We ran PBE on AlCr2Ta3B5 in P63/mmc, hexagonal and found that its lattice constant a is 3.327 Å and its lattice constant c is 27.11 Å.